DFT results

| crystal | symmetry | functional | lowest zone-center optical phonon frequency (negative if imaginary) [cm^-1] | phonon-limited basal-plane resistivity at 300 K [μΩ·cm] | phonon contribution to the c-axis resistivity at 300 K [μΩ·cm] | electron-phonon interaction constant lambda | electron MFP at 300 K [nm] |
|---|---|---|---|---|---|---|---|
| YZn2Al2 | I4/mmm | DFT (PBEsol) | 101.6 | 10.01 | 23.21 | 0.232 | 15.93 |